{"formula": "Langmuir–Hinshelwood step N₂H₄* + F* → NH₂NH* + HF* on the (111) surface of Ir precovered with 7.8 F per nm²", "case": "slab area 1.03 × 10⁻¹⁴ cm² per cell", "xc": "harmonic transition-state theory on optB88-vdW//rev-vdW-DF2", "remark": "the same calculation in rev-vdW-DF2 missed its lab check on clean surfaces' barriers; a lower minimum lies just before the saddle; may be too fast, as any rise to the separated fragments isn't counted", "log10 of the site-normalized forward rate constant in s⁻¹ at unit coverages, 200 °C": 7.9, "log10 of the site-normalized forward rate constant in s⁻¹ at unit coverages, 300 °C": 8.9, "log10 of the site-normalized forward rate constant in s⁻¹ at unit coverages, 400 °C": 9.5}
{"formula": "reaction Ru(cymene)(chd)* + O* → Ru(cyclo[CH2CHCHCHCHCH])(cymene)* + OH* on Ru(10-11)", "case": "chd: 1,3-cyclohexadiene, cymene: p-cymene", "xc": "harmonic transition-state theory on rev-vdW-DF2", "remark": "this method missed its lab check on barriers", "log10 of the site-normalized forward rate constant in s⁻¹ at unit coverages, 200 °C": -5.1, "log10 of the site-normalized forward rate constant in s⁻¹ at unit coverages, 300 °C": -1.9, "log10 of the site-normalized forward rate constant in s⁻¹ at unit coverages, 400 °C": 0.3, "log10 of the backward rate constant in site⁻¹ s⁻¹ at 300 °C and unit coverages": -28.1}
{"formula": "surface reaction CH₂C(CH₂)NC(CH₂)N(a) → CH₂C(CH₂)N(a) + CH₂CN(a) over Ni-terminated Ni₂Si(100) (δ phase, axes b < a < c)", "xc": "harmonic transition-state theory on rev-vdW-DF2", "remark": "this method missed its lab check on barriers", "log10 of the forward rate coefficient in s⁻¹ at 200 °C": 3.2, "log10 of the forward rate coefficient in s⁻¹ at 300 °C": 5.1, "log10 of the forward rate coefficient in s⁻¹ at 400 °C": 6.4, "log10 of the backward rate constant in site⁻¹ s⁻¹ at 300 °C and unit coverages": -1.1}
{"formula": "CH₃CHCHC(a) → CH₃CCHC(a) + H(a) on the Al-terminated (001) face of θ-CuAl₂", "xc": "harmonic transition-state theory on RPBE//rev-vdW-DF2", "log10 of the forward rate coefficient in s⁻¹ at 200 °C": 0.0, "log10 of the forward rate coefficient in s⁻¹ at 300 °C": 2.4, "log10 of the forward rate coefficient in s⁻¹ at 400 °C": 4.0}
{"formula": "reaction Mo(EtCp)* + O* → Mo(cyclo[C(CHCH3)CHCHCHCH])* + OH* on Mo(110)", "xc": "harmonic transition-state theory on optB88-vdW//rev-vdW-DF2", "remark": "the same calculation in rev-vdW-DF2 missed its lab check on barriers; the barrier may be too low, as DFT didn't follow the whole path", "log10 of the site-normalized forward rate constant in s⁻¹ at unit coverages, 200 °C": -3.0, "log10 of the site-normalized forward rate constant in s⁻¹ at unit coverages, 300 °C": -0.3, "log10 of the site-normalized forward rate constant in s⁻¹ at unit coverages, 400 °C": 1.6, "log10 of the backward rate constant in site⁻¹ s⁻¹ at 300 °C and unit coverages": 5.0}
{"formula": "dissociation of adsorbed CCN into adsorbed C2 and N on Rh(211)", "xc": "harmonic transition-state theory on RPBE//rev-vdW-DF2", "log10 of the forward rate coefficient in s⁻¹ at 200 °C": -4.5, "log10 of the forward rate coefficient in s⁻¹ at 300 °C": -1.5, "log10 of the forward rate coefficient in s⁻¹ at 400 °C": 0.6, "log10 of the backward rate constant in site⁻¹ s⁻¹ at 300 °C and unit coverages": -5.7}
{"formula": "dissociation of adsorbed HCN to adsorbed CN and H on Sc/Si-terminated ScSi(010) (unit cell with c < a < b)", "xc": "harmonic transition-state theory on rev-vdW-DF2", "remark": "this method missed its lab check on barriers; the program warned about an electronic state", "log10 of the forward rate coefficient in s⁻¹ at 200 °C": 8.7, "log10 of the forward rate coefficient in s⁻¹ at 300 °C": 9.5, "log10 of the forward rate coefficient in s⁻¹ at 400 °C": 10.1, "log10 of the backward rate constant in site⁻¹ s⁻¹ at 300 °C and unit coverages": 2.9, "log₁₀ of the surface reaction probability per collision from the gas phase at 300 °C": 0.0}
{"formula": "surface reaction Al(Me-amd)Cl(ads) → Al(Me-amd)(ads) + Cl(ads) on CoAl(110) with mixed Al/Co termination", "case": "Me-amd: N,N'-dimethylacetamidinate", "xc": "harmonic transition-state theory on optB88-vdW//rev-vdW-DF2", "remark": "the same calculation in rev-vdW-DF2 missed its lab check on barriers", "log10 of the forward rate coefficient in s⁻¹ at 200 °C": 10.7, "log10 of the forward rate coefficient in s⁻¹ at 300 °C": 11.1, "log10 of the forward rate coefficient in s⁻¹ at 400 °C": 11.4, "log10 of the backward rate constant in site⁻¹ s⁻¹ at 300 °C and unit coverages": 10.5}